compound	space group	method	remark	result
Pb4SiC5	R3m	PET-OMat-S (machine-learned potential)	doubtful: it includes the strain energy of another functional's geometry	formation energy 1.6 eV/atom
LaSiNbO6	P-31c, trigonal	PBEsol+DMFT	-	maximum PM-phase persistent d-shell moment 0.000 μ_B; largest instantaneous d-shell magnetic moment 1.343 μ_B